Calculated properties

| formula | case | theory | shortest N–Rh interatomic distance [Å] | nitrogen solute charge by Bader partitioning [e] | Δδ<sub>n</sub> (normal expansion, relative to clean GB) [Å] |
|---|---|---|---|---|---|
| N at the Σ11 (113)[1-10] symmetric tilt grain boundary in fcc Rh | interstitial, 1.19 solute atoms per nm² | r2SCAN meta-GGA | 1.91 | -0.87 | 0.06 |